Simulation summary

formula & symmetry & system & functional & remark & result \\
\hline
La$_{5}$InSi$_{2}$ & I4/mcm, no. 140 & - & r2SCAN meta-GGA & - & EFG V$_{zz}$ (In) 2.48 ×10²¹ V/m²; asymmetry parameter of the electric field gradient at In 0.00; In quadrupolar coupling constant C$_{Q}$ (absolute value) 46.4 MHz; highest ν$_{NQR}$(In) 7.73 MHz \\
YAuGa$_{3}$ & I$\bar{4}$m2, no. 119 & - & r2SCAN meta-GGA & - & EFG V$_{zz}$ (Au) -15.2 ×10²¹ V/m²; asymmetry parameter of the electric field gradient at Au 0.00; Au quadrupolar coupling constant C$_{Q}$ (absolute value) 201 MHz; highest ν$_{NQR}$(Au) 101 MHz \\
K$_{2}$Cd$_{2}$O$_{3}$ & P2$_{1}$/c, no. 14 & - & GW (G₀W₀@r2SCAN) & - & calculated smallest direct gap 2.29 eV \\
half-Heusler YNiSb & - & with r2SCAN cell and atomic positions & G₀W₀@HSE06 & - & calculated E$_{gap}$ 0.7 eV \\
Pt$_{2}$AgGe$_{4}$ & C2/m, no. 12 & - & r2SCAN meta-GGA & - & EFG V$_{zz}$ (Pt) 5.14 ×10²¹ V/m²; asymmetry parameter of the electric field gradient at Pt 0.00 \\
ZrCoZn$_{2}$ & Cmcm, no. 63 & - & r2SCAN meta-GGA & - & mean spins by Hirshfeld partitioning (Co) 0.99 μB \\
Nb$_{4}$Rh$_{5}$Ir & P$\bar{1}$, no. 2 & 193Ir nuclear gamma resonance (NGR) spectrum & r2SCAN meta-GGA & - & nuclear quadrupole splitting of Ir -0.78 mm/s; EFG V$_{zz}$ (Ir) -4.57 ×10²¹ V/m²; asymmetry parameter of the electric field gradient at Ir 0.81 \\
3R-MoS$_{2}$ & R3m, no. 160 & sulfur-on-molybdenum antisite defect & DD-RSH-CAM & further charges may be stable & zero-phonon transition energy for hole capture by the q = -1 defect 0.70 eV; lattice reorganization energy λ (h⁺ capture, initial q = -1) 0.04 eV; PL band maximum ħω_max for radiative capture of a VBM hole in charge state -1 0.66 eV; PL band width W(300 K) for hole capture by the -1 state 0.10 eV \\